La2Nb25C27 (#166) (pair in the far arrangement) was studied in r2SCAN, where its shortest distance between the two La atoms equals 5.577 Å.